Simulation summary

HfSnSSe3 (space group P3m1) by rev-vdW-DF2 (remark: without LO-TO splitting) → highest zone-center phonon 311 cm-1